Simulation summary

Zr2SnPtSe4Te4 (Cm)
functional: r²SCAN+D3(BJ)
remark: doubtful: the gap is so narrow that the bands may be crossed or inverted
computed band gap: 0.0 eV